DFT results

When Ni₄CsAs₂ [Cmmm, orthorhombic] is calculated with r2SCAN, the shear modulus is 32 GPa and the Young's modulus is 82 GPa.
When Li2BaMg6Ti6O20 [R-3] is calculated with r2SCAN+U, the shear modulus is 65 GPa and the Young's modulus is 167 GPa.